When AgCu$_2$F$_4$ (space group C2/c) is calculated with r2SCAN, the C11 is 70.1 GPa, the C12 is 61.7 GPa, the C13 is 46.7 GPa, the C22 is 141 GPa, the C23 is 63.0 GPa and the C33 is 85.6 GPa. When ZrSi2 (space group P6222) is calculated with r2SCAN, the C11 is 270 GPa, the C12 is 65.9 GPa, the C13 is 49.1 GPa, the C33 is 361 GPa and the C44 is 88.5 GPa. We ran r2SCAN on NbO2 (space group P-1) and found that its C11 is 244 GPa, its C12 is 119 GPa, its C13 is 121 GPa, its C22 is 172 GPa, its C23 is 98.9 GPa and its C33 is 275 GPa. We ran r2SCAN on Ti$_2$ON$_2$ (space group P1) and found that its C24 is -1.1 GPa, its C25 is -1.2 GPa, its C26 is -2.1 GPa, its C34 is 0.7 GPa, its C35 is 0.8 GPa and its C36 is -0.1 GPa. When C2H3InO5 (space group I-42d) is calculated with r²SCAN+rVV10, the C11 is 65.3 GPa, the C12 is 16.8 GPa, the C13 is 30.4 GPa, the C33 is 73.5 GPa, the C44 is 14.4 GPa and the C66 is 1.6 GPa. We ran r2SCAN on NbW2 (space group P-3m1) and found that its C11 is 411 GPa, its C12 is 190 GPa, its C13 is 208 GPa, its C33 is 390 GPa, its C44 is 125 GPa and its C14 is 21.2 GPa. When CuUO$_4$ (copper(II) uranate) (space group P2$_1$/c) is calculated with r2SCAN, the C11 is 192 GPa, the C12 is 101 GPa, the C13 is 84.2 GPa, the C22 is 157 GPa, the C23 is 94.8 GPa and the C33 is 169 GPa. When Sc$_5$HfRh$_6$ (space group Cmmm) is calculated with r2SCAN, the C44 is 59.7 GPa, the C55 is 59.4 GPa and the C66 is 38.9 GPa. We ran r2SCAN on CuAu$_2$Te$_4$ (space group C2/m) and found that its C44 is 17.6 GPa, its C55 is 20.2 GPa, its C66 is 16.6 GPa, its C15 is -4.6 GPa, its C25 is -3.2 GPa and its C35 is -1.4 GPa. We ran r²SCAN+rVV10 on YAg$_3$Sc$_2$Te$_6$ (space group C2/m) and found that its C11 is 96.8 GPa, its C12 is 37.8 GPa, its C13 is 43.2 GPa, its C22 is 94.4 GPa, its C23 is 42.3 GPa and its C33 is 78.2 GPa. When RuSeS (space group Fdd2) is calculated with r2SCAN, the C44 is 72.8 GPa, the C55 is 121 GPa and the C66 is 119 GPa. We ran r2SCAN on La$_3$Ag$_2$Au$_4$ (space group C2/m) and found that its C46 is 3.5 GPa. We ran r2SCAN on LiIO4 (space group P21/c) and found that its C46 is 2.1 GPa. When Zn$_3$Ta$_{14}$S$_{24}$ (space group P1) is calculated with r2SCAN, the C44 is 38.2 GPa, the C55 is 38.5 GPa, the C66 is 81.6 GPa, the C14 is 3.2 GPa, the C15 is 1.2 GPa and the C16 is 1.3 GPa. When Pd$_7$InSn$_2$ (space group I4/mmm) is calculated with r2SCAN, the C11 is 165 GPa, the C12 is 124 GPa, the C13 is 127 GPa, the C33 is 165 GPa, the C44 is 48.9 GPa and the C66 is 57.5 GPa. We ran r2SCAN on LaRh$_2$IrAl$_4$ (space group R$\bar{3}$m) and found that its C11 is 251 GPa, its C12 is 91.4 GPa, its C13 is 63.5 GPa, its C33 is 161 GPa, its C44 is 67.9 GPa and its C14 is -22.2 GPa. When Sc3Ge4 (space group Cmcm) is calculated with r2SCAN, the C44 is 59.3 GPa, the C55 is 74.0 GPa and the C66 is 61.9 GPa. When In$_5$SnSb$_3$Te (space group P1) is calculated with r²SCAN+rVV10, the C11 is 59.6 GPa, the C12 is 34.0 GPa, the C13 is 33.9 GPa, the C22 is 68.8 GPa, the C23 is 25.2 GPa and the C33 is 68.3 GPa. We ran r2SCAN on Ca$_2$Zn (space group I4/mcm) and found that its C11 is 45.6 GPa, its C12 is 24.1 GPa, its C13 is 15.9 GPa, its C33 is 48.2 GPa, its C44 is 13.0 GPa and its C66 is 15.0 GPa. When C$_{14}$H$_{26}$N$_2$O$_8$ (space group C2) is calculated with r²SCAN+rVV10, the C44 is 6.6 GPa, the C55 is 15.7 GPa, the C66 is 7.2 GPa, the C15 is 9.8 GPa, the C25 is 3.2 GPa and the C35 is 3.5 GPa. We ran r2SCAN on Hf$_2$Ni$_2$InBi (space group I$\bar{4}$2d) and found that its C11 is 241 GPa, its C12 is 71.3 GPa, its C13 is 70.1 GPa, its C33 is 235 GPa, its C44 is 69.1 GPa and its C66 is 69.2 GPa. When MgRh$_3$In$_3$ (space group R$\bar{3}$m) is calculated with r2SCAN, the C11 is 211 GPa, the C12 is 88.1 GPa, the C13 is 83.7 GPa, the C33 is 263 GPa, the C44 is 47.4 GPa and the C14 is 16.3 GPa. When Ba$_2$PdCuN (space group P4/mmm) is calculated with r2SCAN, the C11 is 106 GPa, the C12 is 32.5 GPa, the C13 is 24.1 GPa, the C33 is 162 GPa, the C44 is 16.7 GPa and the C66 is 27.0 GPa. When Pb$_2$Cu$_7$(AsO$_4$)$_6$ (space group P$\bar{1}$) is calculated with r2SCAN, the C24 is 11.5 GPa, the C25 is -6.2 GPa, the C26 is 0.9 GPa, the C34 is 0.1 GPa, the C35 is -5.8 GPa and the C36 is 5.2 GPa.